1. Ta5Nb5Ge6 in Cm: PET-OMat-S (machine-learned potential) atomic volume 16.9 Å³/atom
2. GaAl2P3 in I-4m2, biaxially strained by -2% in the (100) plane: PBEsol static relative permittivity 11.1
3. Sr2TiTaO6 in P4/mmm, biaxially strained by +0.75% in the (001) plane: PBEsol mean density of states in a window of roughly ±0.2 eV centred on EF 0.205 states/eV per atom, energy relative to the unstrained structure 1.644 meV per atom, average in-plane normal stress (+ tensile, − compressive) 3.097 GPa
4. NbW5 in Cmmm, under 12 GPa: PBEsol unit-cell parameter a 3.128 Å, unit cell dimension b 4.425 Å, cell length c 13.31 Å, theoretical density 18.25 g/cm^3, avg. NN distance rNN 2.694 Å, min. W–1NN distance 2.690 Å